DFT results

r²SCAN gives Mg₃Ag₄In [R3̄m] a number of electrons in occupied 4d states per Ag atom of 9.9, a DOS-weighted average of E − EF over occupied Ag 4d states of -5.48 eV, a number of electrons in occupied 5s states per In atom of 1.5, a DOS-weighted average of E − EF over occupied In 5s states of -6.12 eV, a number of electrons in occupied 5p states per In atom of 3.2 and a DOS-weighted average of E − EF over occupied In 5p states of -3.08 eV.

r²SCAN+rVV10 predicts that Y6Si2TeSe3 [C2/m] has a DOS at the Fermi level (SOC included) of 0.29 per eV per atom.

r²SCAN gives Pd₁₂CuAg₃ [P4/mmm] an EFG tensor eigenvalue Vzz for Cu of -0.31 ×10²¹ V/m², a quadrupole asymmetry parameter for copper of 0.00, a magnitude of the Cu quadrupole coupling constant of 1.62 MHz and a highest zero-field quadrupole resonance frequency of the Cu nuclei of 0.811 MHz.

r²SCAN predicts that Li₂ScInO₄ [P2/m] has an energy above the convex hull of 54 meV per atom, a cohesive energy Ec of 5.16 eV atom⁻¹ and a density of 4.69 g/cc.